[rev-vdW-DF2//r2SCAN+rVV10] OH-terminated amorphous Al2O3 (7.2 OH nm⁻²), reaction O-H* + MoCl5 → O-MoCl4* + HCl at a full inhibitor layer of hexanethiol (bound by HexSH + OH* → C6H13S* + H2O; 4.5 per nm²), less one molecule per cell,, simulation cell cross-section 1.11 nm² (remark: not checked against measurements; one patch of a glass that a learned potential made; the slab has a lower form): TS energy relative to separated reactants = 0.77 eV, ΔE‡ (from the adsorbed state) = 1.49 eV, E_TS(inhibited) − E_TS(uninhibited), each at its best site = 1.79 eV, E(adsorbed products) − E(separated reactants) = -0.19 eV, reaction energy to the fully separated products, referenced to the separated reactants = 0.10 eV
[rev-vdW-DF2] incoming H atom adsorbed on Ru(0001) with 10.1 O per nm² already on the surface, cell cross-section 1.59 nm^2 (remark: this method missed its lab check on clean surfaces): ΔE_f (vs. H2(g)) = -0.32 eV
[rev-vdW-DF2] MoF6 in the solid state, molecular crystal in the Pnma structure, primitive cell containing 4 formula units (remark: the volume may be wrong, to judge by measurements): dens. = 3.398 g cm⁻³, min(a, b, c) = 4.997 Å, second-smallest lattice parameter, median(a, b, c) = 8.655 Å, longest cell axis length = 9.487 Å, lowest zone-centre optical phonon wavenumber = 30 cm^-1
[ωB97M-V with measured sublimation enthalpies and rev-vdW-DF2's formation energy of the solid] reaction Ni(CH2CHCH2)Cp(g) + SiH2Cl2(g) → NiSi(s) + 8/5 CpH(g) + 1/5 H2(g) + 2 HCl(g) (remark: this method missed its lab check): 298 K reaction enthalpy = -0.47 eV
[PBE0-D3(BJ)/SMD//B3LYP-D4] OH⁻ attack on cluster-modeled low-k organosilicate (Si(OH)3-CH3) in water with Si-C bond rupture, with 3 extra explicit water molecules and 1 M etchant, via an associative route (remark: this method missed its lab check): ΔG‡(25 °C, largest rise from reactants or any earlier minimum) = 127.6 kJ mol⁻¹, log10 of the Eyring rate constant per bond (s⁻¹) at 25 °C and 1 M etchant = -9.6
[RPBE//rev-vdW-DF2] Mo(CH3) adsorbed on Mo(321) (remark: the same calculation in rev-vdW-DF2 missed its lab check; some starts fell apart, so it may be short-lived): formation energy referenced to solid Mo and gas-phase CH4 and H2 = 0.76 eV
[ωB97X-D3(BJ)] transition state of the gas-phase reaction Ru(C2H5)Cp(CO)2 + SiH3OH → Ru(OSiH3)Cp(CO)2 + C2H6, singlet path; second reactant: a molecular model of a lone silanol, in its smallest model; surface modeled: silica: breaking ruthenium–carbon bond distance = 2.39 Å, Mayer bond order for the Ru-C bond being cleaved = 0.55, breaking hydrogen–oxygen bond distance = 1.14 Å, Mayer bond order for the H-O bond being cleaved = 0.49, forming Ru–O bond length = 2.17 Å, MBO of the forming Ru–O bond = 0.37
[ωB97M-V/SMD//B3LYP-D4] the aqueous oxidation of the Si-Si bond of Si(SiH3)2(OH)-SiH3 (a cluster model of silicon) by HO2⁻, 4 further explicit waters, etchant at 1 mol/L, multistep oxidation (remark: this method missed its lab check): Gibbs free energy of the reactant complex relative to the separated reactants at 25 °C = -14.0 kJ mol⁻¹, Gibbs free energy change at 25 °C from the separated reactants to transition state 1 (Si-O bond-forming step) = 19.2 kJ mol⁻¹, relative Gibbs energy of the intermediate adduct (25 °C, separated reactants taken as zero) = -3.4 kJ mol⁻¹, ΔG(25 °C) for separated reactants → TS2 (Si–Si and O–O cleavage with Si–O formation and H transfer) = 20.8 kJ mol⁻¹, Gibbs free energy change from the separated reactants to the product complex at 25 °C = -533.7 kJ mol⁻¹
[ωB97M-V//ωB97X-D3(BJ)] the gas-phase reaction Al(CH3)3 + SiH(OSiH3)3 → Al(Si(OSiH3)3)(CH3)2 + CH4, second reactant: a molecular model of a hydride; surface modeled: silica (remark: not checked against measurements): ΔH‡(298 K) relative to separated reactants on the singlet surface = 147.3 kJ mol⁻¹
[optB88-vdW//rev-vdW-DF2] adlayer of OH on the Si-terminated (111) surface of CoSi2, cell cross-section 1.12 nm^2 (remark: not checked against measurements): ΔE_f per adsorbate at 0.9 nm^-2 vs. H2O(g) and H2(g), mean = -0.76 eV
[PBEsol + non-self-consistent spin-orbit coupling on rescaled r2SCAN geometries] Ta (Im-3m), free-standing 1.17 nm thick (110) film, 5 atomic layers, with 6.5 Cl atoms/nm² adsorbed in an ordered layer on the top face, 300 K, current along [001] (remark: not checked against measurements): ballistic-limit G/W (chemical potential shift Δμ = -0.2 eV) = 22.5 G₀/nm, ballistic-limit G/W (chemical potential shift Δμ = -0.1 eV) = 22.3 G₀/nm, ballistic-limit G/W (chemical potential shift Δμ = +0.1 eV) = 20.5 G₀/nm, ballistic-limit G/W (chemical potential shift Δμ = +0.2 eV) = 19.2 G₀/nm
[HSE06+D3(BJ)//r2SCAN+rVV10] a single Co adatom on bare GaN(10-10) (remark: the same calculation in r2SCAN+rVV10 missed its lab check on metal adatoms; functionals disagree on its spin): adatom binding energy relative to the free atom (negative = bound) = -2.376 eV
[LDA] polar orthorhombic (Pca21) Hf0.5Zr0.5O2 with Ce on 6.25% of the cation sites, (001) layer under equibiaxial strain of -2%, one Hf15Zr15Ce2O64 special quasi-random cell, domain-wall-free polarization reversal through the tetragonal phase (remark: the same calculation in r2SCAN+rVV10 missed its lab check; real films switch at far lower fields): intrinsic E_c from the steepest slope of the path (forward) = 11.7 MV/cm, intrinsic coercive field for backward switching, from the steepest slope of the energy path = 10.6 MV/cm
[ωB97M-V/SMD//B3LYP-D4 with no outer waters] [TaOCl(OH)4]2- in aqueous media, distorted octahedral singlet complex: WBI of the Ta-Cl bond = 0.26, Wiberg bond index for Ta–O(oxido) = 1.64, Wiberg bond index (WBI) between Ta and the hydroxo ligand = 0.68
[r²SCAN] N on O's site in amorphous In2O3, at an O site originally bonded to In at 2.12 Å, In at 2.15 Å, In at 2.17 Å, In at 2.47 Å (remark: a learned potential made the glass; not checked against measurements, and a related check on crystals missed; one site in one model): energy of the oxygen vacancy filling reaction with half a molecule of N2 (defect charge 0 unfilled and -1 filled, Fermi level at the conduction band minimum, negative if favoured) = 1.11 eV, energy of the oxygen vacancy filling reaction with half a molecule of N2 (defect charge +2 unfilled and -1 filled, Fermi level at the conduction band minimum, negative if favoured) = 2.20 eV
[HSE06 ΔSCF on r2SCAN+rVV10 geometries] α-cristobalite SiO2 (101) with silanol number α_OH = 4.9 nm⁻² (single silanols), O atom (in C4H12NO3Si; bonded to H and O; donating an H bond to O) of the adsorbed product of the step O-SiMe2(NMe2)* + O3 → O-SiMe(NMe2)(CH2-OOOH)* (earlier: SiMe2(NMe2)2 binds at O-H and loses NMe2 as HNMe2), at a coverage of 0.61/nm² (remark: its lab check passed, but had no case like this; the product may have lower forms; less sure, as electrons probably drifted into a level that the hole pulls down): O 1s core ionization energy (relative to the vacuum level of the surface with no adsorbate, calibrated using one experimental peak) = 539.66 eV, ΔE_B(O 1s) relative to the substrate line = 1.70 eV